With r²SCAN, we obtain for orthorhombic ordered BaRuAs₀.₅P₀.₅ (#74) an average distance d_avg from As to the 4 nearest atoms of 2.444 angstrom. With HSE, we obtain for monoclinic ordered Ga₀.₂₅Al₀.₇₅As₀.₅Sb₀.₅ (#8) an average distance d_avg from As to the 4 nearest atoms of 2.513 angstrom.